crystal & space group & method & CIE L* & CIELAB red-green coordinate a* & b* coordinate in CIELAB colour space & chroma (C*ab) \\
\hline
Sr2Ag5In4 & Fmmm & DFT (r2SCAN) & 83 & -1 & 1 & 2 \\
Ba3Pt2Ag2Zn4 & P-3m1 & DFT (r2SCAN) & 79 & -2 & 7 & 7 \\
Sr2AlGe & P21/m & DFT (r2SCAN) & 71 & 3 & -1 & 3 \\
La2RhAgIn & P21/m & DFT (r2SCAN) & 77 & 0.00 & 1 & 1 \\
Sr3Zn4 & Immm & DFT (r2SCAN) & 86 & 0.00 & 4 & 4 \\
ZrNiCu4 & F-43m & DFT (r2SCAN) & 82 & 5 & 6 & 8 \\
CaSc4Zn5 & P4/mmm & DFT (r2SCAN) & 75 & 0.00 & 2 & 2 \\
Ti4In2CN & P-3m1 & DFT (r2SCAN) & 77 & -1 & 4 & 4 \\
6R-CaSi2 & R-3m & DFT (r2SCAN) & 71 & -2 & -3 & 4 \\
SrMgRhCu & R3m & DFT (r2SCAN) & 77 & -1 & 1 & 2 \\
HfTa5C5 & C2/m & DFT (r2SCAN) & 76 & -2 & 2 & 3 \\
EuCu6P2 & P4/mmm & DFT (r2SCAN) & 75 & -1 & 11 & 11 \\
LaPd2P2 & I4/mmm & DFT (r2SCAN) & 71 & 0.00 & -1 & 1 \\
Sc4AsTe4 & C2/m & r2SCAN+rVV10 & 68 & -2 & 4 & 5 \\
TaFeRhGa & F-43m & DFT (r2SCAN) & 75 & 1 & -1 & 2 \\
BiSn5Te4 & I4/mmm & r2SCAN+rVV10 & 89 & 3 & -1 & 3 \\
Pd5Pt6In & Immm & DFT (r2SCAN) & 87 & 1 & 4 & 4 \\
Ca2Pt2Cd & Immm & DFT (r2SCAN) & 73 & -3 & 3 & 4 \\
Sc5Ni4Ge4Si2 & Immm & DFT (r2SCAN) & 76 & 1 & 3 & 3 \\
Mg3Zn4Ga4 & Immm & DFT (r2SCAN) & 89 & -2 & 1 & 2 \\
Sc4ZrCu & P4/mmm & DFT (r2SCAN) & 75 & 6 & 5 & 8 \\
Y3Ni2In3 & P-62m & DFT (r2SCAN) & 78 & 0.00 & 5 & 5 \\
La2Ru2Ge2B & C2/m & DFT (r2SCAN) & 73 & -1 & 3 & 3 \\
La3MgIr2 & Ibam & DFT (r2SCAN) & 70 & 6 & 4 & 8 \\
LaRhC2 & Amm2 & DFT (r2SCAN) & 73 & -1 & 6 & 6 \\
Er5Tl3 & P63/mcm & DFT (r2SCAN) & 78 & -4 & 9 & 10 \\
CaMgPd4Sn2 & R-3m & DFT (r2SCAN) & 75 & 4 & 11 & 12 \\
Zr4O & R-3 & DFT (r2SCAN) & 80 & -1 & 3 & 3 \\
Y3Ga4Ge2 & P-62m & DFT (r2SCAN) & 80 & 6 & -2 & 6 \\
Zr2Pt9Ag & P4/mmm & DFT (r2SCAN) & 84 & -5 & 2 & 5 \\
Zr4In2CN & P-3m1 & DFT (r2SCAN) & 78 & -3 & 3 & 4 \\
ScRuRh2B & P4/mmm & DFT (r2SCAN) & 77 & 0.00 & -6 & 6 \\